First-principles data

2H-aluminium nitride, germanium–titanium complex (Ge_{Al}–Ti_{Al}), charge -1, spin 1/2, about Cs symmetry, nucleus: Al with 4 N at 1.80 to 1.91 Å, 3.05 Å from the atom with the most spin, mean of 2 alike by PBEsol on HSE06 geometries → ²⁷Al quadrupolar coupling constant -6.25 MHz, net spin within the atom's Voronoi cell 0.004 electrons